With PBE0, we obtain for Ca16HfO32Si7 [Pm] a volume of 14.0 Å³/atom.

Calculations on La2CuO4 [Cmce] with r2SCAN meta-GGA yield an energy of formation of -2.85 eV/atom.